We ran DFT (LDA) on tetragonal CoNiP in P4/nmm (under biaxial strain of -3% in the (100) plane) and found that its computed band gap is 0.0 eV.
We ran DFT-PBEsol on L10 PtFe (under biaxial strain of -0.8% in the (001) plane) (remark: not the ground state) and found that its computed band gap is 0.0 eV.
When rhombohedral Mg2RhAl3 in R-3m is calculated with WC, the computed band gap is 0.0 eV.
We ran HISS on tetragonal CoCuIn in I4mm (under an applied pressure of 12 GPa) and found that its computed band gap is 0.0 eV.